DFT results

An O atom (bonded to 1 In and 3 Zn; 3.12 Å from the defect) at interstitial H (charge -1; as a hydroxyl; nearest metals Zn at 2.5 Å, Zn at 2.5 Å, Zn at 2.6 Å, In at 2.6 Å and In at 2.6 Å) in non-crystalline In-Zn oxide of metal composition In:Zn = 1:1 was studied in r²SCAN (remark: not checked against measurements; a learned potential made the glass; metals trap two of the electrons, and in HSE06 such forms are almost never as stable as charge +1; without the cell's charged background, about 0.2 eV higher per unit of positive charge; with the core hole its sign may differ), where its initial-state ΔBE(O 1s) vs. the O mean in the defect-free film equals 0.81 eV and its ΔEB(O 1s, initial state) with respect to the same site in the defect-free cell equals 0.42 eV.

An O atom (bonded to 1 In, 1 Ga and 1 Zn; 2.83 Å from the defect) at interstitial H (charge +1; as a hydroxyl; nearest metals Ga at 2.3 Å, Ga at 2.4 Å, Zn at 2.6 Å, Zn at 2.6 Å and Ga at 2.9 Å) in InGaZnO4 (amorphous) was studied in r²SCAN (remark: not checked against measurements; a learned potential made the glass; without the cell's charged background, about 0.2 eV higher per unit of positive charge; with the core hole its sign may differ), where its initial-state ΔBE(O 1s) vs. the O mean in the defect-free film equals -0.33 eV and its ΔEB(O 1s, initial state) with respect to the same site in the defect-free cell equals 0.10 eV.